DFT results

amorphous InGaZnO4 with a low mass density of 5.24 g cm⁻³, O atom (bonded to 2 In and 1 Zn; 3.77 Å from the defect) at interstitial H (charge -1; as H on metal; nearest metals Ga at 1.5 Å, Ga at 2.8 Å, Zn at 3.0 Å, Ga at 3.1 Å and Zn at 3.7 Å) by DFT (r2SCAN) (remark: not checked against measurements; a learned potential made the glass; usually not the lowest form at this charge; without the cell's charged background, about 0.2 eV higher per unit of positive charge; with the core hole its sign may differ) → O 1s BE shift (initial state only) vs. mean O BE of the defect-free film -0.70 eV, change in the atom's initial-state O 1s binding energy on introducing the defect -0.08 eV